First-principles data

* monoclinic ordered In₀.₅Ga₁.₅O₃ (Cm), ε_biax = +3.6% in the (100) plane, all other strains zero: vdW-DF-C09 calculated band gap 0.74 eV [measured: In0.5Ga1.5O3 (alloy): band gap 4.55 eV (PLD film)]
* orthorhombic HfNb₃O₈ (Immm), ε_biax = +3.6% in the (010) plane, all other strains zero: r²SCAN calculated band gap 0.00 eV